With DD-r2SCAN, we obtain for substitutional magnesium on the hafnium site in monoclinic HfO₂ [P2₁/c, #14] (spin magnetic moments of 0 and 1 μB in charge states 0 and -1, respectively) (remark: one charge is never the lowest (negative U); the host also self-traps holes; such values missed their lab check) a vertical photoionization energy for hole emission from charge state 0 of 6.22 eV.